DFT results

Formula; Case; Method; Average Hf–N bond length [Å]; Average Hf–C bond length [Å]; Shortest intermolecular hydrogen–hydrogen contact distance [Å]; Closest intermolecular C···H contact [Å]; Shortest intermolecular carbon–carbon contact distance [Å]
solid Hf(C15H39N4Si3)(Me) (C15H39N4Si3 has SMILES C[Si](C)(C)[N-]CCN(CC[N-][Si](C)(C)C)CC[N-][Si](C)(C)C); molecular crystal, space group Pbca, 8 formula units per primitive cell, hypothetical packing copied from the Zr analogue; rev-vdW-DF2; 2.184; 2.274; 2.15; 2.77; 3.54